DFT results

* YAg<sub>7</sub>Al<sub>5</sub> [C2], neutral Ag<sub>Al</sub> center (site 3 of 3), 26-atom cell: TM electronic DOS in a window of about ±0.4 eV centered on the Fermi energy 0.329 states/eV per atom